A neutral O vacancy (next to 2 Al) in ScAlO3 in R32 (40-atom cell) was studied in B3LYP (remark: doubtful), where its calculated width of the largest electronic gap close to E_F equals 3.259 eV.
The (110) facet of MnFeNi in I4mm (film 3.5 angstroms in thickness) was studied in MEAM (force field) (remark: not the ground state), where its γ_surf equals 1.93 J/m2.
ordered Zr₀.₅Ti₀.₅N in R3̄m was studied in r2SCAN meta-GGA, where its formation energy equals -1.89 eV/atom.
Within DFT (PBEsol), mercury substituting for gallium (HgGa) in GaAl₂P₃ in P3m1 (1-in-4 replacement) is found to have a lattice constant a of 3.867 Å, a unit cell dimension c of 9.572 Å, an average of the 4 shortest interatomic distances from the doping site of 2.502 Å and a relative change in volume per atom of 1.516 %.
The (110) surface of PtNi5 in Pmmm (4.2 Å film) was studied in DFT (PBE), where its electronic density of states near the Fermi level (within about 0.2 eV) equals 1.889 states/eV per atom, its degree of spin polarisation around E_F equals -74.73 % and its highest spin moment of any atom equals 0.742 μ_B.
The (112̄0) facet of Y₂Sc₂Si₃ in P6̄m2 (film 7.1 angstroms in thickness) was studied in DFT (PBEsol), where its avg. NN distance r_NN equals 2.638 Å, its separation of the film's two opposite outermost atomic planes equals 5.305 Å and its minimum atomic pair distance r_min equals 2.482 Å.
Within PBE+D3(BJ), Al₂B₂PN₃ in Pm (remark: doubtful: it includes the strain energy of another functional's geometry) is found to have a mixing energy relative to AlBN₂ and AlBP₂ in the Pmc21 structure of 372.8 meV per atom.
The (0001) surface of TaSi in P63/mmc (9.8 Å film) was studied in DFT (PBE) (remark: doubtful), where its electronic density of states near the Fermi level (within about 0.2 eV) equals 0.424 states/eV per atom.